We ran DFT-r2SCAN on V_O with 2 added Cl near the a-SiO2/a-InGaZnO4 interface (0.8 Å into the a-InGaZnO4 from interface 1) (remark: one site in one model; shallow levels aren't counted; includes a wider rearrangement of the stack; its depth differs with its charge) and found that its energetically favored charge state with the Fermi level at the top of the valence band of amorphous InGaZnO4 is 2 e and its thermodynamically stable charge state for EF at the a-InGaZnO4 CBM is 0.00 e.